Computed values

When a Ga dangling bond (backed by three N) with added NH2 near the interface of Al2O3 on Al0.25Ga0.75N(0001) (0.8 Å into the Al0.25Ga0.75N from interface 1, the Ga face, (0001), of Al0.25Ga0.75N against Al2O3) is calculated with HSE06 (remark: one site in one model; a metastable level; the glass itself may hold the carrier; a lower structure may be missing; the passivant also bonds to other atoms; its depth differs with its charge; this method missed its lab check), the defect transition level (+2/+1) above EV of Al0.25Ga0.75N is 0.74 eV and the defect transition level (+1/0) above EV of Al0.25Ga0.75N is 0.69 eV.
We ran TASK on a Ga-site vacancy close to the interface of Si3N4 on the polar Al0.25Ga0.75N faces (3.9 Å into the Al0.25Ga0.75N from interface 2 (N-face (000-1) Al0.25Ga0.75N against Si3N4), site bonded to 4 N) (remark: one site in one model; a nearby site is lower; a lower state of another sort isn't counted; the same calculation in HSE06 missed its lab check) and found that its defect transition level (0/-1) above EV of Al0.25Ga0.75N is 1.17 eV.